DFT results

Compound  Symmetry  Case  expt.  Theory  Remark  Result
V  Im-3m  (001) surface, 10.4 Å film  V (bcc, Im-3m): mean surface energy 2.5 J/m²  DFT (LDA)  doubtful: it includes the strain energy of another functional's geometry  surface energy γ 2.84 J/m2
Co2Ni3Al5  C2/m  -  -  DFT-PBEsol  -  ΔE_f -0.63 eV/atom
YPt2GaGe  P4/nmm  -  -  r2SCAN+SOC  -  N(E) within ~0.2 eV of E_F 0.535 states/eV per atom
Fe10O11  P-1  -  -  DFT-r2SCAN  not the ground state  N(E) within ~0.4 eV of E_F 0.281 states/eV per atom; near-E_F spin polarization -99.94 %; largest local spin magnetic moment μ_spin 3.737 μB
BaLiCdGa2  C2  -  -  SOGGA11  -  N(E) within ~0.4 eV of E_F 0.585 states/eV per atom
Sc5Co2As  Fmmm  neutral As-on-Co antisite defect, 32-atom cell  -  DFT-r2SCAN  -  N(E) within ~0.4 eV of E_F 0.858 states/eV per atom
CdHgSSe  P3m1  -  -  DFT-r2SCAN  -  ΔE_f -0.51 eV/atom
CdZn5Se3Te3  Cm  Au at the Zn position (site 3 of 5), 1 in 15  -  OFR2  doubtful: it includes the strain energy of another functional's geometry  substitution energy E_sub 1.98 eV
IrRh3Co4Al8  P4/mmm  -  -  MACE-MPA-0 (machine-learned potential)  -  elastic stiffness coefficient c44 127.0 GPa; largest normal-mode wavenumber at the simulation cell's Brillouin-zone center 407.6 cm⁻¹; mixing enthalpy with respect to P4/mmm RhCoAl2 and P4/mmm IrCoAl2 2.219 meV/atom; ν_H 0.272; longitudinal wave velocity of the polycrystalline aggregate 6.670 km/s; polycrystalline transverse sound velocity 3.731 km/s
melilite-type Ba2CuGe2O7(100) surface  -  12.7 Å film  -  SOGGA  -  ionization potential 3.99 eV
HfWRuC  P-6m2  neutral H at an interstitial site, 32-atom cell  -  DFT-HSE06  -  N(E) within ~0.4 eV of E_F 0.375 states/eV per atom
beta-diboron trioxide(010) surface  -  4.6 Å film  -  DFT-HSE06  -  calculated direct band gap 8.304 eV
cinnabar (HgS)  P3221  Sb substituting for Hg, 1 in 12  undoped HgS (P3121): band gap 2.0 eV (red form)  LAK  -  calculated largest energy gap near the Fermi level 0.616 eV; calculated electronic gap between occupied and empty levels 0.000 eV
Ta2Ni5(110) surface  Ibam  11.0 Å film  -  DFT-PBEsol  -  workfunction 4.54 eV
HfRhPtIn(100) surface  I-4m2  6.3 Å film  -  DFT-HSE06  doubtful: it includes the strain energy of another functional's geometry  surface energy γ 1.84 J/m2
Sr3Sn2O7  Cmcm  Mn at the Sn position, 1 in 8  -  LDA+U  -  total magnetic moment per cell 3 μB; largest local spin magnetic moment μ_spin 3.026 μB
Pd2NiAu(110) surface  P4/mmm  7.9 Å film  -  GAM  doubtful: it includes the strain energy of another functional's geometry  surface energy γ 1.16 J/m2
MgYAuCu  F-43m  Pd at the Au position, 1 in 8  -  DFT-r2SCAN  -  substitution energy E_sub 0.08 eV
Nb2IrCo3(10-10) surface  P63/mmc  4.1 Å film  -  HSE12s  doubtful: it includes the strain energy of another functional's geometry  surface energy γ 2.72 J/m2
WRhPt3Ni(110) surface  Cmcm  8.1 Å film  -  DFT-r2SCAN  -  surface energy γ 2.27 J/m2
Zr6ZnN  P-1  Bi substituting for Zr (13-fold site), 1 in 18  -  optB88-vdW  doubtful: it includes the strain energy of another functional's geometry  substitution energy E_sub 0.39 eV
La2Pt3Zn4In  P-4m2  -  -  N12  -  N(E) within ~0.4 eV of E_F 0.586 states/eV per atom
hexagonal moly disilicide  -  Pt at the Si position, 1 in 18  -  DFT-HSE06  doubtful: it includes the strain energy of another functional's geometry  substitution energy E_sub 1.07 eV
CaLa9Y2  P4/mmm  neutral Y interstitial, 24-atom cell, from the pure elements  -  r2SCAN+SOC  doubtful: it includes the strain energy of another functional's geometry  energy of formation 1.01 eV